Crystal  Symmetry  Case  Method  Remark  Result
Fe7Mn  P2/m  -  LDA  -  DOS near EF (about ±0.2 eV) 1.104 states/eV per atom; spin polarization around the Fermi energy 41.97 %; largest atomic spin magnetic moment 2.184 μ_B
ScSbS3  Immm  at 4 GPa  PBE  -  DOS near EF (about ±0.2 eV) 0.436 states/eV per atom
CoRu5Si2Ge  Amm2  -  PBEsol  -  DOS near EF (about ±0.2 eV) 0.877 states/eV per atom; spin polarization around the Fermi energy 12.75 %; largest atomic spin magnetic moment 0.759 μ_B
AlGa3N3As  P3m1  -  PBEsol  doubtful  DOS near EF (about ±0.2 eV) 0.163 states/eV per atom
CuAl  P4/mmm  -  LDA (VWN)  -  DOS near EF (about ±0.2 eV) 0.291 states/eV per atom
TeSbBr  P-6m2  -  r²SCAN  -  DOS near EF (about ±0.2 eV) 0.634 states/eV per atom
TaRu2Al  P4/mmm  +0.75% shear strain between [100] and [001]  PBE  -  DOS near EF (about ±0.2 eV) 0.234 states/eV per atom; Fermi-surface average of vF 4.612 10⁵ m/s
ZrTe2  P-3m1  biaxial ε∥ = +0.5%, (0001) plane  PBE+D3(BJ)  -  DOS near EF (about ±0.2 eV) 0.328 states/eV per atom; Fermi-surface average of vF 5.266 10⁵ m/s; strain energy 0.252 meV atom⁻¹; average of the two in-plane principal stresses (tension taken as positive) 0.428 GPa
ZnMnSSe  R3m  -  PBEsol  not the ground state  DOS near EF (about ±0.2 eV) 0.335 states/eV per atom; Fermi-surface average of vF 3.187 10⁵ m/s; spin polarization around the Fermi energy 11.69 %; largest atomic spin magnetic moment 4.102 μ_B
SnMoSe4  -  two-dimensional crystal, cell parameters taken from VSnSe4  PBE  -  DOS near EF (about ±0.2 eV) 0.659 states/eV per atom
ZrHfCN  R3m  cell parameters taken from HfTaCN  LDA  -  DOS near EF (about ±0.2 eV) 0.222 states/eV per atom; Fermi-surface average of vF 8.915 10⁵ m/s
Pt2Co2SiGe  P-6m2  at 4 GPa  PBE  -  DOS near EF (about ±0.2 eV) 0.596 states/eV per atom
AuLiSe  P4/mmm  -  PBE  -  DOS near EF (about ±0.2 eV) 0.300 states/eV per atom; Fermi-surface average of vF 6.398 10⁵ m/s
Pb4Pt  Ccce  -  r²SCAN  -  DOS near EF (about ±0.2 eV) 0.441 states/eV per atom
In5AsSb4  R3m  -  TPSS  doubtful  DOS near EF (about ±0.2 eV) 0.035 states/eV per atom
AuPt  P-6m2  -1% axial strain in the [0001] direction  MS2  -  DOS near EF (about ±0.2 eV) 0.529 states/eV per atom; Fermi-surface average of vF 6.990 10⁵ m/s; strain energy 0.985 meV atom⁻¹; uniaxial tensile stress (negative in compression) -2.271 GPa
Ni3Ru3Ta2  Pmmm  -  PBEsol  -  DOS near EF (about ±0.2 eV) 0.914 states/eV per atom
ZrHf4C2N3  Imm2  (001) plane strained biaxially by +1%, remaining dimensions unchanged  TPSS  -  DOS near EF (about ±0.2 eV) 0.269 states/eV per atom
TaGaP  P-62m  +1.5% uniaxial strain along [0001]  WC  -  DOS near EF (about ±0.2 eV) 0.484 states/eV per atom
WHfN2  P-6m2  -  vdW-DF-cx  -  DOS near EF (about ±0.2 eV) 0.303 states/eV per atom; Fermi-surface average of vF 2.763 10⁵ m/s; Hill shear modulus 164.3 GPa; Young's modulus E in the Hill approximation 419.6 GPa; elastic modulus C11 562.0 GPa; elastic modulus C12 203.9 GPa
ZrTiN2  R-3m  -  revPBE  -  DOS near EF (about ±0.2 eV) 0.414 states/eV per atom; Fermi-surface average of vF 6.491 10⁵ m/s
Co2Fe  C2/m  -  PBEsol  -  DOS near EF (about ±0.2 eV) 0.931 states/eV per atom; spin polarization around the Fermi energy -49.68 %; largest atomic spin magnetic moment 2.452 μ_B
WNb  Cmmm  at 3 GPa  PBE  -  DOS near EF (about ±0.2 eV) 0.655 states/eV per atom
Ta2Ti3  P3m1  -  PBEsol  -  DOS near EF (about ±0.2 eV) 1.418 states/eV per atom